Computed values

TiVO4 in Pc, No. 7 was studied in DFT-PBEsol (remark: doubtful: it includes the strain energy of another functional's geometry), where its formation energy equals -2.8 eV/atom.
Measurements on AlAs (F-43m) find a formation enthalpy of -116.3 kJ/mol, or -0.6027 eV/atom (zincblende, 300 K). Within PET-OMat-S (machine-learned potential), cubic aluminum arsenide is found to have a formation energy of -0.5 eV/atom.
In the lab, Ge3N4 (phase not stated) shows a formation enthalpy of -0.0935 eV/atom (298 K). β-Ge3N4 in P63/m was studied in SevenNet-0 (machine-learned potential), where its formation energy equals -0.1 eV/atom.
Within DFT-PBE, AlRhTa2O8 in Imm2, No. 44 (remark: doubtful: it includes the strain energy of another functional's geometry) is found to have a formation energy of -2.4 eV/atom.
Within DFT-PBEsol, ordered Mg0.6Zn0.4O in R-3m, No. 166 is found to have a formation energy of -2.2 eV/atom.
Measurements on HfN (Fm-3m) find a formation enthalpy of -1.9132 eV/atom (298.15 K). HfN (hafnium nitride) in P6_3/mmc, No. 194 was studied in DFT-r2SCAN (remark: doubtful: it includes the strain energy of another functional's geometry), where its formation energy equals -1.9 eV/atom.
HfSnS4 in C2/m, No. 12 was studied in SevenNet-0 (machine-learned potential) (remark: doubtful: it includes the strain energy of another functional's geometry), where its formation energy equals -1.0 eV/atom.
Within DFT (LDA), Y2CN3Br in Cmmm (remark: doubtful: it includes the strain energy of another functional's geometry) is found to have a formation energy of -1.6 eV/atom.
When MoSe2 (P63/mmc) is measured, the formation enthalpy is -234.4 kJ/mol (298 K, fluorine combustion calorimetry). Within vdW-DF, MoSe2 (molybdenum diselenide) in P2_1/m, No. 11 (remark: doubtful: it includes the strain energy of another functional's geometry) is found to have a formation energy of -0.5 eV/atom.
Within PW91, B2Al2AsPSb2 in R3m, No. 160 (remark: doubtful: it includes the strain energy of another functional's geometry) is found to have a formation energy of 0.0 eV/atom.
ZrRuV in P-62m, No. 189 was studied in DFT-r2SCAN, where its formation energy equals -0.2 eV/atom.
GeScBiSe2Te2 in Pmm2, No. 25 was studied in MACE-MPA-0 (machine-learned potential), where its formation energy equals -0.6 eV/atom.